Calculated properties

CaSO4 (R3m) | r2SCAN | computed electronic band gap: 6.23 eV
RbBaNiO3 (P21/m) | HSE06 | computed electronic band gap: 3.24 eV
InAlI4 (I41/a) | HSE06 | computed electronic band gap: 2.98 eV
Mn5AsTe4 (R-3m) | r2SCAN | computed electronic band gap: 0.00 eV